Calculated properties

We ran HSE06 on orthorhombic SrAg2ZrTe4 [Cmm2, No. 35] and found that its calculated band gap is 1.65 eV. When rhombohedral TlFeO3 [R-3c, No. 167] (-3% biaxial strain in the (10-10) plane) is calculated with PBEsol, the calculated band gap is 0.00 eV. When monoclinic Cd5HgS3Se3 [Cm, No. 8] (+3% biaxial strain in the (001) plane, other dimensions held) is calculated with PBE, the calculated band gap is 0.30 eV. When trigonal ZrGe2SiO8 [P3m1, No. 156] is calculated with PBEsol, the calculated band gap is 3.21 eV.